Calculated properties

Calculations on one Se atom + pristine 1L-MoS2 (1H phase, no substrate) (activated complex for permeation) with HSE06-D3(BJ) on r²SCAN+rVV10 geometries (remark: bonds of the sheet break open; the guest pulls one of the sheet's atoms from its place) yield a computed gap between the filled and empty levels at Γ (in a periodic sheet of 81 atoms) of 1.21 eV.

Calculations on one Xe atom on free-standing monolayer h-BN with a triangular 16-atom hole (ten B and six N) whose 12 rim atoms are replaced by O (physisorption site on the upper side (defect sides inequivalent after relaxation)) with HSE06-D3(BJ) on r²SCAN+rVV10 geometries yield a computed gap between the filled and empty levels at Γ (in a periodic sheet of 112 atoms) of 6.05 eV.